crystal	symmetry	theory	result	expt.
surface layer of Cu$_{3}$Rh on the (111) face of iridium	-	VASP (RPBE)	d-band centroid -2.08 eV; lowest second-layer exchange energy 0.23 eV; ORR overpotential 1.47 V; hydrogen overvoltage 0.19 V	-
cubic SrAuPb	F-43m	r2SCAN meta-GGA	magnetization M 0.00 μB per atom	-
rhombohedral CoRhO$_{3}$	R-3	evGW0 from r²SCAN	minimum direct band gap (evGW0) 1.78 eV	-
hexagonal Pd$_{2}$Ge	P-62m	r2SCAN meta-GGA	ρ 10.50 g/cm3; decomposition energy ΔE$_{d}$ (compound minus competing phases) -77 meV/atom; cohesive energy 4.55 eV/atom; Fermi-level density of states 0.21 per eV per atom	density = 10.69 g/cm³ (Fe2P type, X-ray density)